WCr$_{4}$Al in F$\bar{4}$3m, no. 216, chromium-site antimony (Sb$_\text{Cr}$), substituted fraction x = 1/16 by DFT (PBEsol) => average DOS within approximately ±0.4 eV of the Fermi level 0.674 states/eV per atom
Sc$_{5}$Ga$_{2}$Si in Fmmm, no. 69, neutral vacancy on the scandium sublattice (V$_\text{Sc}$) (11-fold site), supercell of 32 atoms by DFT (r2SCAN) => average nearest-neighbor outward relaxation at the defect site -0.055 angstrom, greatest distance moved by any host atom 0.371 angstrom
PdAuIn in R-3m, (11-20) surface, 8.8 Å film by MS-B86bl => vacuum work function 4.3 eV
Ru$_{3}$CuAl$_{6}$ in C2, no. 5, copper-site manganese (Mn$_\text{Cu}$), substituted fraction x = 1/4 by rev-vdW-DF2 => average DOS within approximately ±0.4 eV of the Fermi level 0.365 states/eV per atom